First-principles data

crystal, symmetry, system, method, result
β-Si3N4, -, "point defect C_N, threefold-axis N site (2c), charge state 0, 1 unpaired spin", DFT-r2SCAN, C–Si interatomic distance (3 closest Si neighbours) 1.81 angstrom; C–Si bond-stretching stiffness for each of the 3 Si atoms closest to C 17.0 eV/Å²
diamond cubic Si, "Fd-3m, #227", "point defect C_Si, charge-neutral", DFT-PBEsol, C–Si interatomic distance (4 closest Si neighbours) 2.01 angstrom; C–Si bond-stretching stiffness for each of the 4 Si atoms closest to C 5.4 eV/Å²
zinc-blende GeSi, F-43m, "C on Ge's site, ordered model, neutral", DFT-HSE06, C–Si interatomic distance (4 closest Si neighbours) 2.03 angstrom; C–Si bond-stretching stiffness for each of the 4 Si atoms closest to C 5.0 eV/Å²